Crystal & Symmetry & System & Functional & Result \\
\hline
VFeGa & I4mm & - & PBEsol & Debye temperature Θ$_D$ from the average sound velocity 486.3 K \\
Hf5RuZn4 & P4/mmm & Ti substituting for Hf (site 1 of 3), 1 in 20 & PBEsol & calculated E$_{LUMO}$ − E$_{HOMO}$ 0.000 eV \\